First-principles data

* bare m-HfO2(-111) with adsorbed GeCl4, non-dissociative adsorption, θ = 0.76 nm⁻²: r2SCAN+rVV10 (remark: not checked against measurements; at best metastable, as a reacted form is lower in r2SCAN+rVV10) adsorption energy (negative if bound) -1.83 eV
* single Bi adatom at a densely packed step edge of Ag(100): r2SCAN+rVV10 (remark: this method missed its lab check on barriers) hopping barrier on the upper terrace 0.677 eV, hopping barrier along the step's foot 0.314 eV, barrier for descending the step by a hop, from its upper edge 1.090 eV, Ehrlich-Schwoebel barrier by a hop (descent saddle less terrace saddle) 0.395 eV, barrier for descending the step by exchange, from its upper edge 0.516 eV, Ehrlich-Schwoebel barrier by exchange (descent saddle less terrace saddle) -0.178 eV
* m-zirconium(IV) oxide, Se-on-O substitution, 4-coordinate O site, mean O–Zr bond length 2.21 Å, spin-only moments 0 μB (charge +6) and 1 μB (charge +5), charge +6 in a higher-lying local minimum: HSE06 (remark: it has rearranged away from the named sites; one charge is never the lowest (negative U); an unsure charge correction; the host also self-traps holes; such energies were too low in their lab check) vertical photoionization energy (hole release from charge +6) 4.00 eV
* a-GeS2, reaction S-S + NH3 → S-NH2 + H-S of one molecule with one S-S bond, typical single bond, r = 2.06 Å, attacked S (1 S, 1 Ge), leaving S (1 S, 1 Ge, 94° to the bond): PBE0-D3(BJ) on r2SCAN+rVV10 geometries (remark: a learned potential made the glass; the highest of 2 saddles) calculated gap of the cell at Γ (at the transition state) 2.31 eV
* diffusion of the interstitial N along the coincidence interface of RuAl(110) with Ta-terminated WC-type TaN(0001), 6:10 surface unit cells, twist angle 24.7°, in-plane strain in TaN of 1.6% and -0.5%: r2SCAN (remark: this method missed its lab check; an idealized interface) segregation energy from the same defect in bulk RuAl (negative if bound) -1.54 eV
* β-Si3N4(0001) with 6.0 NH2 and 6.0 NH per nm², band of the wag of NH2 bonded to Hf and Si (mixed with the skeletal bend at Si bonded to four N; the lower in wavenumber of 2 such; one mode per cell) at the reacting site before the step N-H* + N-Hf(NH2)3* → (N)2Hf(NH2)2* + NH3 (earlier: HfCl4 binds at N-H and loses Cl as HCl, then NH3 replaces the grafted group's Cl with NH2, releasing HCl (three times)), 1.5 nm² cell: rev-vdW-DF2 (remark: such values missed their lab check in r2SCAN+rVV10; less sure, as it couples to atoms that were held) harmonic wavenumber 754 cm-1
* wurtzite GaN (space group P63mc), Al on Ga's site next to Mn on Ga's site, charge +1, spin 3/2, about C1 symmetry, nucleus: Mn with 4 N at 1.87 to 1.93 Å, part of the defect and with the most spin: PBEsol on HSE06 geometries net spin on the atom (in its Voronoi cell) 2.708 electrons
* alpha-beryllium monoxide, migration of the Pt interstitial, path: the lowest for long-range travel within one plane, charge 0: HSE06 (remark: a rival form or path lies close; not checked against measurements) migration volume (positive if pressure raises the barrier) -0.7 Å³, slope of the migration barrier with tensile biaxial strain in the (001) plane 89 meV/%, slope of the migration barrier with tensile strain under uniaxial stress along [100] (minimum over orientations) 13 meV/%, slope of the migration barrier with tensile strain under uniaxial stress along [100] (maximum over orientations) 49 meV/%
* O-covered Ir(111) (0.25 ML, fcc sites, 2×2), N atom (bonded to 2 C and Al; one of 3 alike) of intact adsorbed Al(NMe2)3, adsorption density 0.98 nm⁻²: r2SCAN+rVV10 shortest bond length N-C 1.38 Å, longest bond length N-C 1.46 Å, bond length N-Al 1.85 Å, height above the adsorbate-free surface's top heavy atom 2.3 Å
* amorphous In-Zn oxide (In:Zn = 2:1), mean spectrum of 8 random O atoms, defect-free, quenched sample 2, 1 eV broadening, energy scale calibrated to ZnO's measured peak: LAK with a full core hole on r2SCAN geometries (remark: such values missed their lab check; a learned potential made the glass) onset of the O K-edge absorption (where the cross-section reaches 0.25 Mb) 531.39 eV, centroid of the O K-edge absorption (over 528 to 548 eV) 538.38 eV, peak energy of the O K-edge absorption (1st of 2 peaks) 533.2 eV, peak energy of the O K-edge absorption (2nd of 2 peaks) 537.2 eV
* the gas-phase dissociative ionization e⁻ + W(CO)4(NMe3) → W(CO)4⁺ + NMe3 + 2 e⁻: ωB97M-V//ωB97X-D3(BJ) (remark: not checked against measurements; far from the other functionals) thermochemical threshold energy at 0 K 9.56 eV
* gallium zinc oxide (amorphous, 5 Ga per 1 Zn), Ga atom (bonded to 4 O at 1.79 to 1.88 Å), non-defective cell, melt-quench realization 3: r2SCAN (remark: such values missed their lab check; a learned potential made the glass) quadrupole coupling C_Q of ⁷¹Ga 14.7 MHz, field-gradient asymmetry η 0.09
* bare (110) surface of rutile TiO2, surface Ti atom (bonded to 5 O, and to Cl of the adsorbate; 1.3 Å below the adsorbate-free surface's top heavy atom; one of 2 alike) beside the adsorbed product of the step Si2Cl6 → SiCl3* + SiCl3* (SiCl3 = trichlorosilyl), adsorption density 0.87 nm⁻²: r2SCAN+rVV10 (remark: the product may have lower forms) shortest bond length Ti-O 1.87 Å, longest bond length Ti-O 1.98 Å, bond length Ti-Cl (to the adsorbate) 2.66 Å
* alpha-quartz silicon(IV) oxide, complex formed by a S-on-O substitution and a Sn-on-Si substitution, charge -1, spin 1/2, about C1 symmetry, nucleus: O with 1 Si at 1.59 Å and 1 Sn at 2.01 Å, 2.01 Å from the atom with the most spin: DD-PBE0 on HSE06 geometries isotropic ¹⁷O hyperfine coupling a -116 MHz, axial ¹⁷O hyperfine coupling b (A∥ = a + 2b) -24.7 MHz, quadrupole coupling eQVzz/h of ¹⁷O 3.84 MHz, net spin on the atom (in its Voronoi cell) 0.151 electrons
* clean (100) surface of tungsten, recoil ejection of W from the surface, θ = 25° from the outward normal, φ random over open azimuths, highest atom W with 9 W-W surface bonds, ER = 13.4 eV, 0.80 nm² cell, T = 0 K, one trajectory: r2SCAN molecular dynamics magnetic moment within the W's atomic spheres (at 17.44 fs) 1.35 μB, magnetic moment within the W's atomic spheres (at 32.99 fs) 2.61 μB, magnetic moment within the W's atomic spheres (at 49.53 fs) 3.15 μB, magnetic moment within the W's atomic spheres (at 70 fs) 3.46 μB, magnetic moment within the W's atomic spheres (at 94.9 fs) 3.81 μB, magnetic moment within the W's atomic spheres (at 121.36 fs) 4.02 μB
* the gas-phase dissociative ionization e⁻ + Rh(EtCp) → Rh⁺ + EtCp + 2 e⁻: CCSD(T)//ωB97X-D3(BJ) (remark: not checked against measurements; a large triples correction; an atom's spin-orbit lowering may be too small) thermochemical threshold energy at 0 K 10.72 eV